According to rev-vdW-DF2, the reaction RhCl(CO)2* → Rh(CO)2* + Cl* on Rh(100) (remark: this method puts whole depositions too far uphill) has a ΔrE for separately adsorbed species of -0.50 eV.
According to r²SCAN+rVV10, the etch step (*Ge)(*GeH)2GeF + F2(g) → (*Ge)(*GeH)GeF2 + *GeHF (F2 breaking the Ge-Ge chain bond) on H-terminated Ge(110) (one H per surface Ge atom) (simulation cell of 1.36 nm²) (remark: not checked against measurements; the molecule's second half may instead land elsewhere or escape) has a product energy relative to the separated reactants of -5.72 eV.